Calculated properties

At the r²SCAN+rVV10 level, CdBa2Cl2F4 (space group Ccce, No. 68) shows a formation energy of -3.25 eV per atom.

At the derived from our DFT code (HSE06), and from the study of self-trapping (r²SCAN, with the carrier's self-interaction removed) level, V2TlCs3O6F2 (space group P-3m1, No. 164) shows a calculated band gap less the depth of the self-trapped hole's level of 2.25 eV.

At the DFT-r2SCAN level, LuOF(211) surface (space group F-43m, No. 216) shows a surface energy of 1.24 J/m².

According to DFT-r2SCAN, Ga5Rh4 (space group C2/m, No. 12) has a volume of 14.5 Å³ per atom.

At the VASP (PBEsol) level, CuAlS2, doped with 10^18 cm⁻³ Zn, grown at 400 °C with anion share 1 and copper share 1 (remark: in holes, at the solubility limit) shows a log10 of the doping limit per cm³ of 19.73.

At the VASP (PBEsol with hybrid band edges) level, Ge_(1−x)Si_x (x = 20%) doped with 10^19.7 cm⁻³ Ga and grown at 800 °C (remark: in holes, at the solubility limit) shows a log10 of the doping limit per cm³ of 20.44.

According to DFT-PBE, Cu5Sr (space group P6/mmm, No. 191) has a magnetic moment of 0.00 μB per atom.

According to DFT-HSE06, O3c vacancy with one Ti neighbor in HfO2 under Δμ(O) = −1.6 eV (remark: Fermi level 2 eV below the conduction edge) has a formation energy of 4.05 eV.

According to DFT-r2SCAN, Ta2N3F (space group C2/m, No. 12) has a density of 8.55 g/cm³, an energy above competing phases of 58 meV/atom and a cohesive energy of 6.85 eV/atom.

At the DFT-HSE06 level, V2ScNa3O8 (space group P-3, No. 147) shows a calculated least direct gap of 5.07 eV.

At the r²SCAN (on a learned potential's structures, which DFT didn't relax again where its forces were small, with any size correction from that potential's own relaxations) level, pyrochlore Ti2La2O7 (space group Fd-3m, No. 227) (ion: O, by: vacancy, directions: 3) shows a migration barrier for O by vacancies in all three directions of 0.36 eV.

According to DD-r²SCANH with spin-orbit coupling, ScYO2Te (space group Cmcm, No. 63) has an excess of the least direct gap over the band gap by DD-r2SCANH of 0.29 eV.

At the DFT-r2SCAN level, InNiNd (space group P-62m, No. 189) shows a volume of 21.4 Å³ per atom.

According to DFT-r2SCAN, LiRuSn2 (space group Fm-3m) has a magnetic moment of 0.00 μB per atom.

At the BEEF-vdW against the same mixture level, BiRhLa (space group Pnma, No. 62) (compare: mixture) shows an energy in BEEF-vdW above the mixture of its competing phases of 16 meV per atom.

According to DFT-r2SCAN, Th3LaN5 (space group P3m1, No. 156) has a magnetic moment of 0.00 μB per atom.